DFT results

Within transition-state theory on r2SCAN+rVV10, the reaction SiH2(g) + Cl* → SiH2Cl* (insertion in a surface bond) at a surface Si atom on chlorine-terminated Si(110) surface (1.25 nm² cell) (remark: not checked against measurements; includes the strain of a crowded layer) is found to have a log10[k(400 °C)/s⁻¹], starting from the adsorbed state of 8.1, a log10[k(600 °C)/s⁻¹], starting from the adsorbed state of 8.8, a log10[k(800 °C)/s⁻¹], starting from the adsorbed state of 9.3 and a log10[k(1000 °C)/s⁻¹], starting from the adsorbed state of 9.6. The reaction O-H* + Mn(EtCp)2 → O-Mn(EtCp)* + EtCpH (first ligand exchange) on α-cristobalite SiO2(101) terminated by 4.9 non-geminal single silanol groups per nm² (1.63 nm² cell) was studied in transition-state theory on RPBE//r2SCAN+rVV10 (remark: r2SCAN+rVV10 missed its lab check on barriers; a higher saddle may lie on the way; a spin crossing wasn't calculated; the products lie above the transition state), where its log10[k(100 °C)/s⁻¹], starting from the adsorbed state equals -3.4, its log10[k(200 °C)/s⁻¹], starting from the adsorbed state equals 0.2, its log10[k(300 °C)/s⁻¹], starting from the adsorbed state equals 2.6 and its log10[k(400 °C)/s⁻¹], starting from the adsorbed state equals 4.3. The reaction Cl* + H* → HCl(g) (recombinative desorption) at neighbouring atoms of two dimers in one row (Si-Cl and Si-H) on otherwise H-covered Si0.5Ge0.5(001)-2×1 (2.46 nm² cell) was studied in transition-state theory on HSE06-D3(BJ)//r2SCAN+rVV10 (remark: r2SCAN+rVV10 missed its lab check on barriers; one random arrangement of the alloy; the products lie above the transition state), where its log10 of the rate constant in s⁻¹ at 400 °C equals -8.0, its log10 of the rate constant in s⁻¹ at 600 °C equals -2.9, its log10 of the rate constant in s⁻¹ at 800 °C equals 0.3 and its log10 of the rate constant in s⁻¹ at 1000 °C equals 2.5.